Calculated properties

DFT-r2SCAN predicts that a (1 1 0)-oriented surface of cubic MgZrPdAg (F-43m, no. 216) (13.9 Å film) has a near-Fermi-level density of states (DOS, window half-width ≈ 0.2 eV) of 0.600 states/eV per atom.
DFT-HSE06 predicts that tetragonal Pd7InSb2 (I4/mmm, no. 139) has a near-Fermi-level density of states (DOS, window half-width ≈ 0.2 eV) of 0.245 states/eV per atom.